HfMo3Ti2N6 (P3m1, No. 156) by MACE-MPA-0 (machine-learned potential) -> shear modulus (Hill average) 147.9 GPa, Young's modulus (Hill average) 385.1 GPa, elastic constant C11 515.1 GPa, elastic constant C12 202.8 GPa, elastic constant C13 222.1 GPa, elastic constant C33 603.8 GPa
SrCa2TeN4 (Pmn21) by PET-MAD-S 1.6 (machine-learned potential) -> shear modulus (Hill average) 25.95 GPa, Young's modulus (Hill average) 70.03 GPa, Poisson's ratio (Hill average) 0.350, longitudinal speed of sound in a polycrystal 5.307 km/s, transverse speed of sound in a polycrystal 2.552 km/s, elastic Debye temperature 324.1 K
MgPbSnSe3 (P3m1, No. 156), on the lattice of MgPbSnS3 by MACE-MPA-0 (machine-learned potential) -> shear modulus (Hill average) 27.24 GPa, Young's modulus (Hill average) 73.48 GPa, elastic constant C11 112.2 GPa, elastic constant C12 49.82 GPa, elastic constant C13 74.51 GPa, elastic constant C33 112.9 GPa
Co2NiCuAl4 (Pmm2, No. 25) by MACE-MPA-0 (machine-learned potential) -> shear modulus (Hill average) 76.29 GPa, Young's modulus (Hill average) 199.1 GPa, Poisson's ratio (Hill average) 0.305, longitudinal speed of sound in a polycrystal 6.723 km/s, transverse speed of sound in a polycrystal 3.563 km/s, elastic Debye temperature 517.6 K
Cu2HfTe3 (Imm2, No. 44) by PET-OMat-S (machine-learned potential) (remark: doubtful: the cell is unstable against strain in DFT) -> shear modulus (Hill average) 10.99 GPa, Young's modulus (Hill average) 30.69 GPa, Poisson's ratio (Hill average) 0.396, longitudinal speed of sound in a polycrystal 3.118 km/s, transverse speed of sound in a polycrystal 1.293 km/s, elastic Debye temperature 141.8 K
Zr4Cd (C2/m, No. 12) by PET-OMat-S (machine-learned potential) -> shear modulus (Hill average) 27.19 GPa, Young's modulus (Hill average) 73.21 GPa, Poisson's ratio (Hill average) 0.346, longitudinal speed of sound in a polycrystal 4.084 km/s, transverse speed of sound in a polycrystal 1.982 km/s, elastic Debye temperature 233.5 K
Ti6In2O (P-3m1), started as P-3m1 by MACE-MPA-0 (machine-learned potential) -> shear modulus (Hill average) 57.45 GPa, Young's modulus (Hill average) 149.3 GPa, elastic constant C11 191.5 GPa, elastic constant C12 91.76 GPa, elastic constant C13 78.74 GPa, elastic constant C33 237.3 GPa
In4ZrTe4 (P-1, No. 2) by PET-OMAD-S+D3(BJ) (machine-learned potential) -> shear modulus (Hill average) 11.54 GPa, Young's modulus (Hill average) 31.25 GPa, Poisson's ratio (Hill average) 0.354, longitudinal speed of sound in a polycrystal 2.691 km/s, transverse speed of sound in a polycrystal 1.278 km/s, elastic Debye temperature 141.5 K
TaFeAgO6 (P312, No. 149) by MACE-MPA-0 (machine-learned potential) -> shear modulus (Hill average) 14.53 GPa, Young's modulus (Hill average) 41.52 GPa, elastic constant C11 172.0 GPa, elastic constant C12 107.2 GPa, elastic constant C13 61.57 GPa, elastic constant C33 112.6 GPa
Rb2NbVS4 (P-6m2) by r²SCAN -> shear modulus (Hill average) 47.78 GPa, Young's modulus (Hill average) 117.7 GPa, elastic constant C11 134.5 GPa, elastic constant C12 48.45 GPa, elastic constant C13 28.46 GPa, elastic constant C33 178.8 GPa
TaW5Nb (Fmm2, No. 42) by MACE-MPA-0 (machine-learned potential) -> shear modulus (Hill average) 120.7 GPa, Young's modulus (Hill average) 322.4 GPa, Poisson's ratio (Hill average) 0.336, longitudinal speed of sound in a polycrystal 5.354 km/s, transverse speed of sound in a polycrystal 2.663 km/s, elastic Debye temperature 348.6 K
Ge3ZnS4 (R-3m, No. 166) by PBEsol -> shear modulus (Hill average) 31.82 GPa, Young's modulus (Hill average) 83.96 GPa, elastic constant C11 126.8 GPa, elastic constant C12 56.73 GPa, elastic constant C13 53.47 GPa, elastic constant C33 116.4 GPa
cubic potassium hexachlorostannate (Fm-3m, No. 225) by r²SCAN -> shear modulus (Hill average) 8.70 GPa, Young's modulus (Hill average) 22.25 GPa, elastic constant C11 24.60 GPa, elastic constant C12 12.81 GPa, elastic constant C44 11.29 GPa
ordered Ba0.5Ca0.5YO4 (Cm, No. 8) by MACE-MPA-0 (machine-learned potential) -> shear modulus (Hill average) 25.00 GPa, Young's modulus (Hill average) 66.71 GPa, Poisson's ratio (Hill average) 0.334, longitudinal speed of sound in a polycrystal 4.832 km/s, transverse speed of sound in a polycrystal 2.412 km/s, elastic Debye temperature 322.7 K
MgCoFe2B (P4/mmm, No. 123) by PET-OMat-S (machine-learned potential) (remark: doubtful: the cell is unstable against strain in DFT) -> shear modulus (Hill average) 72.42 GPa, Young's modulus (Hill average) 184.1 GPa, elastic constant C11 300.5 GPa, elastic constant C12 39.71 GPa, elastic constant C13 55.04 GPa, elastic constant C33 304.1 GPa
C2H7ClN4O4Te (P-1) by rVV10 -> shear modulus (Hill average) 4.53 GPa, Young's modulus (Hill average) 12.46 GPa, Poisson's ratio (Hill average) 0.377
RbAuC2 (P4/mmm, No. 123) by LDA -> shear modulus (Hill average) 19.13 GPa, Young's modulus (Hill average) 49.89 GPa, elastic constant C11 29.66 GPa, elastic constant C12 20.10 GPa, elastic constant C13 0.98 GPa
ordered Hf0.5Ti0.5NiSi (R3m, No. 160) by PBEsol -> shear modulus (Hill average) 96.72 GPa, Young's modulus (Hill average) 243.6 GPa, elastic constant C11 300.3 GPa, elastic constant C12 102.1 GPa, elastic constant C13 103.2 GPa
Zr3SiN (Cmcm, No. 63) by PET-OMat-S (machine-learned potential) -> shear modulus (Hill average) 86.24 GPa, Young's modulus (Hill average) 218.2 GPa, Poisson's ratio (Hill average) 0.265, longitudinal speed of sound in a polycrystal 6.530 km/s, transverse speed of sound in a polycrystal 3.693 km/s, elastic Debye temperature 479.5 K
NaAg2GaCl6 (R3, No. 146), on the lattice of NaAg2InCl6 by PBEsol -> shear modulus (Hill average) 6.59 GPa, Young's modulus (Hill average) 18.21 GPa, elastic constant C11 41.27 GPa, elastic constant C12 27.96 GPa, elastic constant C13 16.14 GPa
Ti5Sn (Cmmm, No. 65) by MACE-MPA-0 (machine-learned potential) -> shear modulus (Hill average) 33.93 GPa, Young's modulus (Hill average) 92.07 GPa, Poisson's ratio (Hill average) 0.357, longitudinal speed of sound in a polycrystal 5.232 km/s, transverse speed of sound in a polycrystal 2.469 km/s, elastic Debye temperature 316.8 K
Y2Au6Al (C2/m, No. 12) by MACE-MPA-0 (machine-learned potential) -> shear modulus (Hill average) 15.14 GPa, Young's modulus (Hill average) 43.16 GPa, Poisson's ratio (Hill average) 0.425, longitudinal speed of sound in a polycrystal 3.052 km/s, transverse speed of sound in a polycrystal 1.104 km/s, elastic Debye temperature 136.2 K
scheelite-type calcium molybdate by vdW-DF-cx -> shear modulus (Hill average) 38.92 GPa, Young's modulus (Hill average) 100.8 GPa, elastic constant C11 146.0 GPa, elastic constant C12 65.72 GPa, elastic constant C13 48.17 GPa; vs lab value: shear modulus = 39.9 GPa (powellite, single crystal, 298 K, isotropic average), Young's modulus = 103 GPa, C11 = 144 GPa (single crystal, 293 K), C12 = 64.8 GPa (single crystal, 293 K), C13 = 47 GPa (powellite, single crystal, 298 K)
CdBe2HgS4 (I-42m) by PET-OMat-S (machine-learned potential) -> shear modulus (Hill average) 32.01 GPa, Young's modulus (Hill average) 83.08 GPa, elastic constant C11 93.35 GPa, elastic constant C12 49.35 GPa, elastic constant C13 55.84 GPa, elastic constant C33 112.1 GPa
sulfur trioxide (SO3) (R-3c, No. 167) by r²SCAN -> shear modulus (Hill average) 231.1 GPa, Young's modulus (Hill average) 501.9 GPa, elastic constant C11 438.3 GPa, elastic constant C12 9.82 GPa, elastic constant C13 94.61 GPa, elastic constant C33 588.3 GPa
CrTiNbN3 (P3m1) by SevenNet-0 (machine-learned potential) -> shear modulus (Hill average) 49.61 GPa, Young's modulus (Hill average) 135.2 GPa, elastic constant C11 285.2 GPa, elastic constant C12 212.6 GPa, elastic constant C13 117.6 GPa, elastic constant C33 158.2 GPa
ordered In0.8Ga0.2P0.2Sb0.8 (R3m, No. 160) by PET-OMat-S (machine-learned potential) -> shear modulus (Hill average) 18.59 GPa, Young's modulus (Hill average) 48.18 GPa, elastic constant C11 65.44 GPa, elastic constant C12 29.70 GPa, elastic constant C13 20.69 GPa, elastic constant C33 81.59 GPa
PdHgIn4 (P4/mmm, No. 123) by PET-OMat-S (machine-learned potential) -> shear modulus (Hill average) 13.12 GPa, Young's modulus (Hill average) 35.74 GPa, elastic constant C11 63.53 GPa, elastic constant C12 34.66 GPa, elastic constant C13 34.49 GPa, elastic constant C33 55.59 GPa
PbNi2F6 (P-31m, No. 162) by SevenNet-l3i5 (machine-learned potential) -> shear modulus (Hill average) 25.77 GPa, Young's modulus (Hill average) 69.41 GPa, elastic constant C11 116.2 GPa, elastic constant C12 63.83 GPa, elastic constant C13 58.85 GPa, elastic constant C33 90.44 GPa
MnPt4Ni3 (I4/mmm) by PET-OMat-S (machine-learned potential) -> shear modulus (Hill average) 80.41 GPa, Young's modulus (Hill average) 204.4 GPa, elastic constant C11 231.3 GPa, elastic constant C12 108.2 GPa, elastic constant C13 116.7 GPa, elastic constant C33 197.4 GPa
BaNb3O8 (C2/m, No. 12) by PET-OMat-S (machine-learned potential) -> shear modulus (Hill average) 22.45 GPa, Young's modulus (Hill average) 57.90 GPa, Poisson's ratio (Hill average) 0.290, longitudinal speed of sound in a polycrystal 4.319 km/s, transverse speed of sound in a polycrystal 2.350 km/s, elastic Debye temperature 295.0 K
Co7Ag (P-6m2, No. 187) by EAM (force field) -> shear modulus (Hill average) 54.95 GPa, Young's modulus (Hill average) 148.9 GPa, elastic constant C11 228.8 GPa, elastic constant C12 143.6 GPa, elastic constant C13 122.8 GPa, elastic constant C33 309.7 GPa